First-principles data

compound  theory  remark  intrinsic forward barrier from the minimum immediately before the transition state [eV]  transition-state energy relative to the local minimum just after it on the reaction path [eV]
CH2CCH* → CHCCH* + H* on Rh(100)  non-spin-polarized r2SCAN+rVV10//rev-vdW-DF2 in VASP  the same calculation in rev-vdW-DF2 missed its lab check; these minima needn't be the lowest  0.793  0.585